Calculated properties

When TiAs (Fm-3m) is calculated with WC, the density of states within about 0.2 eV of the Fermi energy is 0.803 states/eV per atom and the average band velocity magnitude at E_F is 4.255 10⁵ m/s.
When Pt (Fm-3m, #225) (under 1.5 GPa pressure) is calculated with revTPSS, the density of states within about 0.2 eV of the Fermi energy is 1.738 states/eV per atom, the average band velocity magnitude at E_F is 4.397 10⁵ m/s, the intraband plasma frequency ω_p (isotropic average) is 8.919 eV and the mean ρ_0 × λ over crystal directions is 3.502 10⁻¹⁶ Ω m². When Pt (fcc, Fm-3m) at ambient pressure is measured, the plasma energy is 5.15 eV (optical).
We ran rev-vdW-DF2 on PtTiS2Se2 (P-3m1, #164) (under biaxial strain of +2% in the (0001) plane) (remark: doubtful) and found that its density of states within about 0.2 eV of the Fermi energy is 0.349 states/eV per atom.
We ran LAK on NbTaN (Cm, #8) (under biaxial strain of -0.8% in the (001) plane) and found that its density of states within about 0.2 eV of the Fermi energy is 0.333 states/eV per atom.
When hcp Ru is calculated with DFT (r2SCAN), the density of states within about 0.2 eV of the Fermi energy is 0.786 states/eV per atom and the average band velocity magnitude at E_F is 6.679 10⁵ m/s.
When NiRuSi4 (P4/mmm, #123) is calculated with DFT (r2SCAN), the density of states within about 0.2 eV of the Fermi energy is 0.347 states/eV per atom.
When δ-CuTi (ε_[100] = +2.4%, uniaxial) is calculated with DFT-PBEsol, the density of states within about 0.2 eV of the Fermi energy is 1.169 states/eV per atom, the average band velocity magnitude at E_F is 3.940 10⁵ m/s, the ΔE vs. the undeformed cell is -0.807 meV per atom and the uniaxial tensile stress (negative in compression) is 0.040 GPa.
We ran DFT-PBE on Fe3PtNi2 (C2/m) and found that its density of states within about 0.2 eV of the Fermi energy is 0.615 states/eV per atom, its spin polarization around the Fermi energy is -48.01 % and its maximum atom-resolved spin moment is 2.748 μ_B.
When YIn2Bi2As (P-6m2) is calculated with DFT-PBE, the density of states within about 0.2 eV of the Fermi energy is 0.063 states/eV per atom.
When VCl (Fm-3m, #225) is calculated with DFT-PBEsol (remark: not the ground state), the density of states within about 0.2 eV of the Fermi energy is 1.236 states/eV per atom, the average band velocity magnitude at E_F is 3.250 10⁵ m/s, the spin polarization around the Fermi energy is 68.10 %, the C11 is 105.0 GPa, the C12 is 13.49 GPa and the C44 is -19.24 GPa.
When WReTe4 (P-6m2) is calculated with DFT (LDA), the density of states within about 0.2 eV of the Fermi energy is 0.643 states/eV per atom and the maximum atom-resolved spin moment is 0.060 μ_B.
We ran DFT-PBEsol on Al2Ga2N3As (Pm, #6) (ε_[100] = -2%, uniaxial) and found that its density of states within about 0.2 eV of the Fermi energy is 0.041 states/eV per atom, its ΔE vs. the undeformed cell is 3.717 meV per atom and its uniaxial tensile stress (negative in compression) is -4.483 GPa.
When Ti3HfSi2Ge2 (Pm, #6) is calculated with r2SCAN+rVV10, the density of states within about 0.2 eV of the Fermi energy is 0.280 states/eV per atom.
When SnZrSe4 (C2/m, #12) (uniaxial strain ∥ [001]: +2%, transverse dimensions constant) is calculated with r2SCAN+D3(BJ), the density of states within about 0.2 eV of the Fermi energy is 0.169 states/eV per atom, the ΔE vs. the undeformed cell is 2.849 meV per atom and the uniaxial tensile stress (negative in compression) is 1.772 GPa.
When Sn8AuNi (C222, #21) (uniaxial strain ∥ [001]: +4.5%, transverse dimensions constant) is calculated with DFT-PBE, the density of states within about 0.2 eV of the Fermi energy is 0.441 states/eV per atom and the uniaxial tensile stress (negative in compression) is 3.722 GPa.
When NbTaP2 (Pmm2, #25) (ε_[010] = -1%, uniaxial) is calculated with DFT-PBEsol (remark: doubtful), the density of states within about 0.2 eV of the Fermi energy is 0.103 states/eV per atom.
When NbTa4C5 (I4/mmm, #139) (under 2 GPa pressure) is calculated with TPSS, the density of states within about 0.2 eV of the Fermi energy is 0.319 states/eV per atom.
When AlCu (R-3m) is calculated with TPSS, the density of states within about 0.2 eV of the Fermi energy is 0.330 states/eV per atom and the average band velocity magnitude at E_F is 9.421 10⁵ m/s.
When Pb2C (Imma) is calculated with DFT-PBEsol, the density of states within about 0.2 eV of the Fermi energy is 0.424 states/eV per atom.
We ran DFT-PBE on Al3CuRu4Nb2 (Amm2, #38) and found that its density of states within about 0.2 eV of the Fermi energy is 0.541 states/eV per atom.
When SnGe7 (Cm) (+4.5% shear strain between [010] and [100]) is calculated with DFT-PBE, the density of states within about 0.2 eV of the Fermi energy is 0.048 states/eV per atom, the ΔE vs. the undeformed cell is 5.230 meV per atom and the shear stress is 1.454 GPa.
When AlCoRuNb (P4mm, #99) is calculated with DFT-PBE, the density of states within about 0.2 eV of the Fermi energy is 0.721 states/eV per atom, the average band velocity magnitude at E_F is 2.897 10⁵ m/s, the G_VRH is 76.21 GPa, the aggregate Young's modulus Y (VRH) is 202.8 GPa, the C11 is 268.7 GPa and the C12 is 173.4 GPa.
We ran DFT-PBEsol on AlGaCo2 (P4/mmm, #123) (ε_[110] = +3%, uniaxial) and found that its density of states within about 0.2 eV of the Fermi energy is 0.542 states/eV per atom, its average band velocity magnitude at E_F is 2.513 10⁵ m/s, its ΔE vs. the undeformed cell is 8.562 meV per atom and its uniaxial tensile stress (negative in compression) is 8.142 GPa.
When LaAs (P63/mmc) (started as NiAs type) is calculated with RPBE (remark: doubtful), the density of states within about 0.2 eV of the Fermi energy is 0.067 states/eV per atom.